When CaMnSiO4 (Cmcm) is calculated with r²SCAN+U, the shortest Si–O distance is 1.62 Å, the shortest Mn–O distance is 2.04 Å and the shortest Ca–O distance is 2.33 Å.
We ran r²SCAN on Rb2PbHgF6 (No. 225) and found that its shortest Hg–F distance is 2.28 Å, its shortest Pb–F distance is 2.38 Å and its shortest Rb–F distance is 3.30 Å.
When C14H32N6 (P-1) is calculated with r²SCAN+rVV10, the shortest H–N distance is 1.02 Å, the shortest C–H distance is 1.09 Å and the shortest C–N distance is 1.45 Å.
When CsRbPuO3 (No. 15) is calculated with r²SCAN+U, the shortest Pu–O distance is 2.06 Å, the shortest Cs–O distance is 2.84 Å and the shortest Rb–O distance is 3.08 Å.
When Ni7GeP2 (No. 139) is calculated with r²SCAN, the shortest Ni–P distance is 2.21 Å, the shortest Ni–Ge distance is 2.51 Å and the nearest-neighbour spacing d(Ni–Ni) is 2.51 Å.
When MgRuGa2 (No. 14) is calculated with r²SCAN, the shortest Ru–Ga distance is 2.46 Å and the shortest Mg–Ga distance is 2.78 Å.
We ran r²SCAN on Ge2ON2 (No. 44) and found that its shortest Ge–O distance is 1.76 Å and its shortest Ge–N distance is 1.83 Å.
When Ti5Ir (No. 65) is calculated with r²SCAN, the shortest Ti–Ir distance is 2.71 Å and the nearest-neighbour spacing d(Ti–Ti) is 2.74 Å.
We ran r²SCAN on Sr3Mg4Pd4 (No. 71) and found that its shortest Mg–Pd distance is 2.77 Å and its shortest Sr–Pd distance is 3.16 Å.
We ran r²SCAN+rVV10 on CsKRhCl6 (No. 149) and found that its shortest Rh–Cl distance is 2.33 Å, its shortest K–Cl distance is 3.09 Å and its shortest Cs–Cl distance is 3.40 Å.
We ran r²SCAN on Ba2RhIr3Sn4 (P-4m2) and found that its shortest Ir–Sn distance is 2.67 Å, its shortest Rh–Sn distance is 2.67 Å and its shortest Ba–Sn distance is 3.54 Å.
When CdMnS2 (No. 156) is calculated with r²SCAN, the shortest Mn–S distance is 2.41 Å and the shortest Cd–S distance is 2.52 Å.
When Ac3Zn2CoO9 (No. 164) is calculated with r²SCAN+U, the shortest Co–O distance is 1.89 Å, the shortest Zn–O distance is 1.98 Å and the shortest Ac–O distance is 2.78 Å.
We ran r²SCAN on Ti2PdCu3Al2 (P-4m2) and found that its shortest Ti–Cu distance is 2.59 Å, its shortest Cu–Al distance is 2.60 Å and its shortest Pd–Al distance is 2.63 Å.
When V2RuRh (C2/m) is calculated with r²SCAN, the nearest-neighbour spacing d(V–V) is 2.49 Å, the shortest V–Rh distance is 2.60 Å and the shortest V–Ru distance is 2.61 Å.
We ran r²SCAN+rVV10 on SrAgTaS4 (No. 11) and found that its shortest Ta–S distance is 2.27 Å, its shortest Ag–S distance is 2.55 Å and its shortest Sr–S distance is 2.95 Å.
We ran r²SCAN on CaRh2Al8 (No. 55) and found that its shortest Rh–Al distance is 2.37 Å and its shortest Ca–Al distance is 3.15 Å.
When Ag3Ga3Sn (No. 194) is calculated with r²SCAN, the shortest Ag–Ga distance is 2.69 Å and the shortest Ag–Sn distance is 2.94 Å.
We ran r²SCAN on NbW2Mo8 (No. 12) and found that its nearest-neighbour spacing d(Mo–Mo) is 2.71 Å, its shortest W–Mo distance is 2.73 Å and its shortest Nb–Mo distance is 2.75 Å.
When Ti5CoPd4 (No. 25) is calculated with r²SCAN, the nearest-neighbour spacing d(Ti–Ti) is 2.61 Å, the shortest Ti–Co distance is 2.65 Å and the shortest Ti–Pd distance is 2.74 Å.
We ran r²SCAN on TlCeF6 (No. 225) and found that its shortest Ce–F distance is 2.19 Å and its shortest Tl–F distance is 2.32 Å.
When CaSc3Au4 (No. 166) is calculated with r²SCAN, the shortest Sc–Au distance is 2.80 Å and the shortest Ca–Au distance is 3.04 Å.
We ran r²SCAN+rVV10 on InSbI4 (No. 12) and found that its shortest Sb–I distance is 3.01 Å and its shortest In–I distance is 3.44 Å.
We ran r²SCAN+rVV10 on Tl3CrNp3Se8 (No. 166) and found that its shortest Cr–Se distance is 2.65 Å, its shortest Np–Se distance is 2.88 Å and its shortest Tl–Se distance is 3.25 Å.